| Formula | Space group | Functional | Density of states within about 0.2 eV of the Fermi level [states/eV per atom] |
|---|---|---|---|
| ordered Hf0.4Zr0.6N | C2/m | DFT (PBE) | 0.317 |